defect chalcopyrite HgAl2Se4 by DFT (r2SCAN) → electron effective mass 0.21 m_e
InS in C2/m by r2SCAN+rVV10 → electron effective mass 0.32 m_e [measured: InS (orthorhombic, Pnnm): electron mass = 0.4 m_e]
Ge2P2Se6 in R-3 by r2SCAN+rVV10 → electron effective mass 0.43 m_e
BiSI in P3m1 by DFT (r2SCAN) → electron effective mass 1.28 m_e